{"formula": "4H-SiC", "case": "vacant silicon site, 4H polytype, charge -3, spin 1/2, on the quasi-cubic site of Si, about Cs symmetry, nucleus: C with 4 Si at 1.88 to 1.90 Å, 2.99 Å from the atom with the most spin, mean of 2 alike", "xc": "PBEsol on HSE06 geometries", "remark": "a mean over unlike nuclei or directions", "¹³C isotropic hyperfine parameter a_iso [MHz]": 3.49, "dipolar ¹³C hyperfine coupling constant T (A∥ = a_iso + 2T) [MHz]": 1.17, "net unpaired spin inside the atomic Voronoi polyhedron [electrons]": 0.008}